Calculated properties

Crystal; Symmetry; Case; Method; Remark; Result
CrReO4; P-43m, cubic; -; AM05; -; magnetic moment per atom 0.80 μB/atom
Pb2ZrTiO6; P4mm; In substituting for Pb (site 2 of 2), 1 in 8; LDA; doubtful: it includes the strain energy of another functional's geometry; substitution energy 0.96 eV
SnGe5Si10; P1; -; AM05; -; calculated VBM–CBM gap 0.46 eV
MgHgTe2 (11-20) surface; R3m, rhombohedral; 4.6 Å film; HSE06@PBE; -; CBM depth below vacuum 3.27 eV
Zr2CN; Pm, monoclinic; -; PBEsol; -; density of states within about 0.4 eV of the Fermi energy 0.352 states/eV per atom
LaSO (110) surface; Cmce, orthorhombic; 8.1 Å film; r2SCAN; -; surface energy 0.98 J/m²
InGaSSe; R3m; N substituting for S (next to 3 In), 1 in 8; rev-vdW-DF2; -; substitution energy 2.74 eV
MnFeNi (110) surface; I4mm, tetragonal; 6.9 Å film; PBEsol; -; "density of states within about 0.2 eV of the Fermi energy 1.296 states/eV per atom; spin polarisation near the Fermi level -18.10 %; largest on-site spin moment 3.550 μ_B"
TiVSi2; Immm; (100) surface, 3.4 Å film; RPBE; -; WF 3.54 eV
Zr2Ti2CrN5 (010) surface; Immm, orthorhombic; 4.4 Å film; r2SCAN; -; "density of states within about 0.2 eV of the Fermi energy 0.514 states/eV per atom; spin polarisation near the Fermi level 5.77 %; largest on-site spin moment 3.029 μ_B"
CoNiCu2; Cm, monoclinic; Pt replacing Ni (Pt_Ni) (next to 4 Co, 6 Cu and 2 Ni), 16.7% Pt; PBE; -; "density of states within about 0.4 eV of the Fermi energy 0.996 states/eV per atom; spin polarisation near the Fermi level -61.40 %; total spin magnetic moment of the cell 12.37 μ_B; largest on-site spin moment 1.746 μ_B"
hübnerite (MnWO4); -; (001) face, 10.0 Å film; PBEsol; -; calculated VBM–CBM gap 0.88 eV